Crystal  Symmetry  System  Functional  Remark  Result
PdPtTe2Se2  P3m1  neutral vacancy on the Se sublattice (next to 3 Pt), 24-atom supercell  PBEsol  -  density of states within about 0.4 eV of the Fermi energy 0.412 states/eV per atom
Ba3N  P6_3/mcm  -  PBE+D4  -  density of states within about 0.4 eV of the Fermi energy 0.875 states/eV per atom
Zr2CSe  R-3m  neutral N interstitial defect, 28-atom supercell  PBEsol  -  density of states within about 0.4 eV of the Fermi energy 0.311 states/eV per atom
ordered Sn0.25Ge0.75  P3m1  neutral Ge self-interstitial, 36-atom supercell  PBEsol  -  density of states within about 0.4 eV of the Fermi energy 0.177 states/eV per atom
fluorite-type TiH2  -  O substituting for H, 1 of 16 replaced  PBEsol  -  density of states within about 0.4 eV of the Fermi energy 0.442 states/eV per atom
ThGa  Pnma  neutral N interstitial defect, 32-atom supercell  r²SCAN+rVV10  -  density of states within about 0.4 eV of the Fermi energy 0.749 states/eV per atom
Si4CGe3  R3m  P substituting for Si (next to 1 C), 1 of 16 replaced  PBEsol  -  density of states within about 0.4 eV of the Fermi energy 0.129 states/eV per atom
FePd  P6_3/mmc  neutral Pd-on-Fe antisite defect, 36-atom supercell  PBEsol  -  density of states within about 0.4 eV of the Fermi energy 0.895 states/eV per atom; degree of spin polarisation around E_F -58.42 %; M_tot per cell 54.55 μ_B; highest spin magnetic moment among all atomic sites 2.909 μ_B
Hf4TiC2N3  Cm  neutral Ti-on-Hf antisite defect (site 3 of 4), 30-atom supercell  PBE  -  density of states within about 0.4 eV of the Fermi energy 0.253 states/eV per atom
AgAl  P-6m2  -  MS2  -  density of states within about 0.4 eV of the Fermi energy 0.272 states/eV per atom
TaNbAsP  Imm2  neutral As-on-Ta antisite, 36-atom cell  PBE  -  density of states within about 0.4 eV of the Fermi energy 0.314 states/eV per atom
LiFe2ZnAs2  P4mm  Cu substituting for Li, 1 in 4  PBE  -  density of states within about 0.4 eV of the Fermi energy 0.620 states/eV per atom
Ta2W3Ge2Si8  Fmm2  Ga substituting for Ge, 16.7% Ga doping  r2SCAN  -  density of states within about 0.4 eV of the Fermi energy 0.240 states/eV per atom
Si4GeC3  P-43m  -  PBE  doubtful  density of states within about 0.4 eV of the Fermi energy 0.114 states/eV per atom
Ga3PAsSb  P3m1  neutral Li interstitial defect, 24-atom supercell  PBE  -  density of states within about 0.4 eV of the Fermi energy 0.150 states/eV per atom
HfZrTiN3  P3m1  P substituting for N (next to 3 Ti and 3 Zr), 1 of 12 replaced  PBE  -  density of states within about 0.4 eV of the Fermi energy 0.341 states/eV per atom
PdAu  P4/nmm  Ga substituting for Pd, 1 of 16 replaced  PBE  doubtful  density of states within about 0.4 eV of the Fermi energy 0.634 states/eV per atom
Hf3NbN4  Pm-3m  S substituting for N (next to 6 Hf), 1 of 16 replaced  LDA  -  density of states within about 0.4 eV of the Fermi energy 0.383 states/eV per atom
Ni2AlAs  Pmn2_1  Zn substituting for Al, (001) biaxial strain ε_∥ = -0.8% (ordered-cell indexing), 12.5% Zn  LDA  -  density of states within about 0.4 eV of the Fermi energy 0.358 states/eV per atom
TiAl3  Cmmm  neutral vacancy on the Al sublattice (next to 10 Al and 2 Ti), 36-atom supercell  PBEsol  -  density of states within about 0.4 eV of the Fermi energy 0.553 states/eV per atom
TaMo3S8  P-6m2  -  optB86b-vdW  doubtful  density of states within about 0.4 eV of the Fermi energy 0.175 states/eV per atom
VNbSe2S2  P3m1  -  rev-vdW-DF2  -  density of states within about 0.4 eV of the Fermi energy 0.612 states/eV per atom; degree of spin polarisation around E_F 11.09 %; highest spin magnetic moment among all atomic sites 0.740 μ_B
NbSi2C3  I-4m2  -  SCAN  -  density of states within about 0.4 eV of the Fermi energy 0.374 states/eV per atom
CuAl3  P4/mmm  neutral vacancy on the Al sublattice (next to 8 Al and 4 Cu), 32-atom supercell  LDA  doubtful  density of states within about 0.4 eV of the Fermi energy 0.372 states/eV per atom